First-principles data

monoclinic HfO2 (space group P21/c), Ti on Hf's site next to interstitial Li, net spin 1 μB at charge 0 and 2 μB at charge -1 / HSE06 / (0/−) defect level above the top of the valence band 4.90 eV / (0/−) defect level below the bottom of the conduction band 0.82 eV
sphalerite (SZn), Ag atom occupying a Zn lattice site neighboring the Zn vacancy, in its lowest form at each charge / DD-r²SCAN (remark: the pair may not be bound; not checked against measurements) / (2−/3−) defect level above the top of the valence band 2.14 eV / dε(-2/-3)/dP, referenced to the VBM 9 meV/GPa / ∂(E_CBM − ε(-2/-3))/∂P 52 meV/GPa
rhombohedral BaTiO3 (space group R3m), interstitial Ru / HSE06 (remark: a lower state may be missing; less sure for a partly filled d or f shell; the host's gap is unsure; this method missed its lab check) / (+/0) defect level above the top of the valence band 3.33 eV / (+/0) defect level below the bottom of the conduction band 0.83 eV
periclase (MgO), Re atom occupying a Mg lattice site, net spin 2 μB at charge +1 and 1 μB at charge 0 / HISS (remark: this method missed its lab check) / (+/0) defect level above the top of the valence band 5.31 eV / (+/0) defect level below the bottom of the conduction band 2.50 eV
tetragonal GeO2, Al atom occupying a Ge lattice site neighboring an Al atom occupying a Ge lattice site, in its lowest form at each charge / DD-r²SCAN (remark: the pair may not be bound; not checked against measurements) / (−/2−) defect level above the top of the valence band 1.54 eV / dε(-1/-2)/dP, referenced to the VBM 3 meV/GPa / ∂(E_CBM − ε(-1/-2))/∂P 49 meV/GPa
alpha-Al2O3, As atom occupying an O lattice site, net spin 0 μB at charge +3 and 1 μB at charge +2, in a metastable form at charge +3 / DD-r²SCAN (remark: it has rearranged away from the named sites; one charge is never the lowest (negative U)) / (3+/2+) defect level above the top of the valence band 3.99 eV / (3+/2+) defect level below the bottom of the conduction band 6.16 eV
hexagonal La2O3, O self-interstitial, net spin 0 μB at charge 0 and 1 μB at charge -1, in a metastable form at charge -1 / HSE06 (remark: one charge is never the lowest (negative U); the host itself traps this carrier about as well) / (0/−) defect level above the top of the valence band 4.96 eV / (0/−) defect level below the bottom of the conduction band 0.28 eV
orthorhombic Sb2Se3 (space group Pnma), interstitial W / HSE06 (remark: a lower state may be missing; spin-orbit coupling matters here, and is left out; less sure for a partly filled d or f shell; this method missed its lab check) / (5+/3+) defect level above the top of the valence band 0.55 eV / (5+/3+) defect level below the bottom of the conduction band 0.89 eV
O4SiZr (space group I41/amd), Ca atom occupying a Si lattice site / HSE06 (remark: the host's gap may be too narrow) / (3+/+) defect level above the top of the valence band 1.06 eV / (3+/+) defect level below the bottom of the conduction band 5.40 eV
interstitial Ag in amorphous Zn2SiO4, mean over cells' lowest sites / r²SCAN+rVV10 on r²SCAN geometries (remark: not checked against measurements; a learned potential made the glass; a charge between them is left out, as it didn't stay on the guest) / (+/−) defect level above the top of the valence band 2.57 eV
rhombohedral Bi2Te3 (space group R-3m), Ru at an interstitial site / r²SCAN+rVV10 with HSE06 band edges (remark: a lower state may be missing; spin-orbit coupling matters here, and is left out; less sure for a partly filled d or f shell; a charge may not be stable; this method missed its lab check) / (0/2−) defect level above the top of the valence band 0.74 eV / (0/2−) defect level below the bottom of the conduction band 0.10 eV
beta-Ga2O3, C at an interstitial site / HSE06 (remark: a lower state may be missing; a charge may not be stable; the host's gap may be too narrow; this method missed its lab check) / (0/−) defect level above the top of the valence band 3.64 eV / (0/−) defect level below the bottom of the conduction band 0.57 eV / (−/2−) defect level above the top of the valence band 3.76 eV / (−/2−) defect level below the bottom of the conduction band 0.45 eV